monoclinic As$_{2}$Te$_{3}$, Te-site Fe (FeTe) (site 3 of 3), 1 out of 18 by r2SCAN+rVV10 => total spin magnetic moment of the cell 2 Bohr magnetons, maximum atom-resolved spin moment 2.692 Bohr magnetons
fluorite-type AuIn$_{2}$, In-site Be (BeIn), 1 out of 16 by GGA-PBEsol => lattice parameter along the a axis 6.476 angstrom, average distance from the dopant site to its 4 nearest neighbors 2.608 angstrom, relative variation of the volume per atom -2.800 %
Ca$_{2}$ScSbO$_{6}$ [P2$_{1}$/c], (010)-oriented surface, 8.5 Å slab by HISS+SOC (remark: doubtful: it includes the strain energy of another functional's geometry) => surface energy σ 1.6 J/m^2
sodium platinum sulfide (Na$_{2}$PtS$_{2}$) [Cmc2$_{1}$] by r2SCAN+rVV10 => computed bandgap energy 1.4 eV